Calculated properties

compound, space group, system, theory, remark, γ_surf [J/m2], lab value
In2 S1 Si1, R3m, "(11-20)-oriented surface, 8.5 Å slab", LDA, -, 0.50, -
Ba3 Ge2, P4_32_12, "(100)-oriented surface, 9.4 Å slab", PET-MAD-S 1.6 (machine-learned potential), -, 0.59, -
C5 Hf2 Nb1 Ti2, Imm2, "(010)-oriented surface, 8.9 Å slab", PBEsol, -, 1.81, -
Au1 Ga1, Pnma, "(100)-oriented surface, 6.2 Å slab", r2SCAN, doubtful: it includes the strain energy of another functional's geometry, 0.88, -
In1 Ni2 Sb1, Pmn2_1, "(100)-oriented surface, 7.7 Å slab", SevenNet-0 (machine-learned potential), -, 0.81, -
Li2AgSn, Fm-3m, "(110) surface, 6.9 Å film", PET-OMat-S (machine-learned potential), -, 0.59, -
C3 Ta2 V1, Immm, "(001)-oriented surface, 14.0 Å slab", PET-OMat-S (machine-learned potential), -, 2.94, -
TiO2(B), -, "(100)-oriented surface, 5.8 Å slab", PBEsol+U, doubtful: it includes the strain energy of another functional's geometry, 0.64, "TiO2 (rutile, P42/mnm): mean surface energy = 2.2 J/m² (surface enthalpy)"